At the rev-vdW-DF2 level, trigonal Se (#152) (-3% (0001) biaxial strain) shows an energy relative to the unstrained cell of 6.128 meV/atom and a mean in-plane stress, positive in tension of -1.003 GPa.
According to PET-OMat-S (machine-learned potential), In5GaP5As (#156) (+2% (11-20) biaxial strain) has an energy relative to the unstrained cell of 7.705 meV/atom and a mean in-plane stress, positive in tension of 2.310 GPa.